DFT results

| Crystal | Symmetry | Case | Theory | Remark | Result |
|---|---|---|---|---|---|
| Ti6NbMoC4 | R3m | neutral H interstitial, 24-atom cell | HLE17 | - | density of states within about 0.4 eV of the Fermi level 0.807 states/eV per atom |
| LaRhPF | P4/nmm | - | optB88-vdW | - | density of states within about 0.4 eV of the Fermi level 0.495 states/eV per atom |
| AlGa2InIrCa | Pmma, No. 51 | zirconium-for-calcium substitution, site fraction 1/4 | PBEsol | - | density of states within about 0.4 eV of the Fermi level 0.231 states/eV per atom |
| Al6NiCo5 | Immm, No. 71 | - | HSE06 | - | density of states within about 0.4 eV of the Fermi level 0.304 states/eV per atom; spin polarisation near the Fermi level -5.69 %; largest spin moment on one atom 1.145 μB |
| CaAu4Al8Si | P4mm | neutral Au vacancy (site 3 of 4), 28-atom cell | PBEsol | - | density of states within about 0.4 eV of the Fermi level 0.303 states/eV per atom |
| V2Ti2GeSi | P4mm, No. 99 | neutral germanium vacancy, supercell of 24 atoms | optB88-vdW | - | density of states within about 0.4 eV of the Fermi level 0.822 states/eV per atom |
| B2 CuPd | - | bismuth-for-palladium substitution, site fraction 1/16 | LDA | doubtful | density of states within about 0.4 eV of the Fermi level 0.604 states/eV per atom |
| Ba2Ti5O9 | P4/mmm | neutral Ba vacancy, 32-atom cell | r2SCAN+D3(BJ)-ATM | - | density of states within about 0.4 eV of the Fermi level 0.341 states/eV per atom |
| Rh2Pt | Pnma | - | r²SCAN | - | density of states within about 0.4 eV of the Fermi level 1.513 states/eV per atom |
| Ag3AsO4 | P-43n, No. 218 | zinc-for-silver substitution, site fraction 1/12 | LDA | - | density of states within about 0.4 eV of the Fermi level 0.054 states/eV per atom |
| Al2Nb7HfC6 | P3m1, No. 156 | mercury-for-aluminum substitution (next to 6 Al and 6 Nb), doped with 12.5% mercury | r²SCAN | - | density of states within about 0.4 eV of the Fermi level 0.220 states/eV per atom |
| Al5Cu3Ag2 | Cm, No. 8 | platinum-for-silver substitution (12-fold site), doped with 25% platinum | LDA | - | density of states within about 0.4 eV of the Fermi level 0.240 states/eV per atom |
| La4PdAg3 | P4/mmm | Cd substituting for Pd, 1 in 4 | PBEsol | - | density of states within about 0.4 eV of the Fermi level 0.967 states/eV per atom |
| SnGa2Au5La | P4/mmm, No. 123 | - | r2SCAN+SOC | - | density of states within about 0.4 eV of the Fermi level 0.383 states/eV per atom |
| FeMnLaSi2 | I-4m2, No. 119 | neutral antisite iron on the silicon sublattice, supercell of 25 atoms | r²SCAN | - | density of states within about 0.4 eV of the Fermi level 0.696 states/eV per atom; spin polarisation near the Fermi level -29.91 %; net spin moment of the cell 31.86 μB; largest spin moment on one atom 3.514 μB |
| Mg7InCu2Ga2 | I212121 | far pair | MS1 | - | density of states within about 0.4 eV of the Fermi level 0.360 states/eV per atom |